{"formula": "β-GaSe", "sg": "P63/mmc", "case": "substitutional carbon on the gallium site (C_Ga), on 1 of 16 sublattice sites", "xc": "PBE+D3(BJ)", "remark": "doubtful", "substitution energy [eV]": 4.74}
{"formula": "L12 Pd3Fe", "sg": "Pm-3m", "xc": "DFT (PBEsol)", "mean Fermi velocity [10⁵ m/s]": 2.936, "spin polarisation near the Fermi level [%]": -47.71, "largest spin moment on one atom [μB]": 3.248, "experiment": "ordered moment 2.7 μB (Cu3Au type, for Fe)"}
{"formula": "SnGe", "sg": "Pm", "xc": "DFT-LDA", "density of states within about 0.4 eV of the Fermi level [states/eV per atom]": 0.106}
{"formula": "SiGe", "sg": "P3m1", "case": "P substituting for Si (site 4 of 6), 1 in 18", "xc": "DFT (PBEsol)", "lattice constant a [Å]": 3.916, "lattice constant c [Å]": 19.33, "mean distance from the doped site to its 4 nearest neighbours [Å]": 2.388, "change in volume per atom [%]": -0.120}
{"formula": "Pb2HfTiO6", "sg": "I4/m", "xc": "DFT-LDA", "volume [Å³ per atom]": 12.5}
{"formula": "MnBiFeRuO6", "sg": "R3", "xc": "DFT (PBE)", "remark": "not the ground state; doubtful: it includes the strain energy of another functional's geometry", "formation energy [eV per atom]": -1.11}
{"formula": "Ga2AlN2P", "sg": "Cm", "xc": "MACE-MPA-0 (machine-learned potential)", "bulk modulus [GPa]": 106}
{"formula": "In2SeS", "sg": "P3m1", "case": "sheet, 2-layer-thick film", "xc": "PBE+D3(BJ)", "calculated band gap [eV]": 1.22}